Sc5Co4Rh (P4/mmm, No. 123) by r2SCAN => color coordinate L* 74, a* (CIELAB colour) -1, color parameter b* -1, CIELAB chroma C* 1